Calculated properties

* B8 MgTe: PBEsol computed band gap E_g 0.82 eV; vs measured: MgTe (zincblende, F-43m): band gap = 3.4 eV (direct, low temperature)
* ZrTi5N6 (space group P-3m1): rVV10 computed band gap E_g 0.00 eV
* MgBeZnSe3 (space group P3m1, no. 156), +3.6% shear strain between [1-100] and [0001]: r2SCAN computed band gap E_g 2.73 eV
* AuGa2 (space group C2/c, no. 15), on the lattice of AuSn2: HSE03 computed band gap E_g 0.00 eV; vs measured: unstrained AuGa2 (CaF2 type, Fm-3m): band gap = 0 eV (a metal, no gap)
* RhSn2 (space group I4/mcm, no. 140), +1% biaxial strain in the (110) plane: HSE06 computed band gap E_g 0.00 eV; vs measured: unstrained RhSn2 (C16, I4/mcm): band gap = 0 eV (a metal, no gap)
* ZrW2N3 (space group R32, no. 155): HSE06 computed band gap E_g 0.00 eV
* Sr3Zn3BiAs2H3 (space group R3, no. 146), at 10 GPa: DD-r2SCANH computed band gap E_g 1.89 eV
* Zr3GeO8 (space group I-42m), +0.75% shear strain between [001] and [110]: HSE06 computed band gap E_g 5.73 eV
* BeCd2SeTe2 (space group Imm2, no. 44): DD-RSH-CAM computed band gap E_g 2.03 eV
* HfAl5 (space group Cmmm, no. 65), +2% uniaxial strain along [001], other dimensions held: r2SCAN-L computed band gap E_g 0.00 eV
* HfZr4VN6 (space group P3m1, no. 156): PBEsol (remark: not the ground state; doubtful) computed band gap E_g 0.00 eV
* ZnIn2 (space group I4/mcm): v2-sregTM computed band gap E_g 0.00 eV